First-principles data

Sr2PdCuSb2 (space group P-6m2), 121Sb Mössbauer spectrum by r2SCAN+rVV10 → average isomer shift relative to InSb 1.79 mm/s
Co4Sb3As (space group Pmm2, orthorhombic), 121Sb Mössbauer effect by r2SCAN meta-GGA → average isomer shift relative to InSb 1.18 mm/s